Compound  Symmetry  Method  Result
monoclinic XeF₃  P2₁/c  r2SCAN+rVV10  NN Xe–F separation 1.96 Å
Y10RuCd3  P63/mmc  r²SCAN  NN Y–Ru separation 2.77 Å; NN Y–Cd separation 3.11 Å
monoclinic Ti₅Nb₂Mo₂  C2/m  r²SCAN  NN Nb–Mo separation 2.60 Å; NN Ti–Mo separation 2.67 Å
hexagonal Cs₂MnPo₂S₆  P6₃/mcm  r2SCAN+rVV10  NN Mn–S separation 2.62 Å; NN Po–S separation 2.74 Å; NN Cs–S separation 3.51 Å
TlAgF5  Immm  r²SCAN  NN Ag–F separation 2.01 Å; NN Tl–F separation 2.11 Å
Sc4MgAgIn2  R-3m  r²SCAN  NN Sc–Ag separation 2.92 Å; NN Sc–In separation 2.98 Å; NN Sc–Mg separation 3.09 Å
triclinic C₃₀H₂₈Cu₂N₆O₁₂  P1̄  r2SCAN+rVV10  NN H–O separation 0.97 Å; NN N–H separation 1.02 Å; NN H–C separation 1.08 Å; NN C–O separation 1.23 Å; NN N–C separation 1.34 Å; shortest C–C distance 1.38 Å
rhombohedral Cs₂Re₂S₅  R3̄c  r2SCAN+rVV10  shortest S–S distance 2.09 Å; NN Re–S separation 2.40 Å; NN Cs–S separation 3.38 Å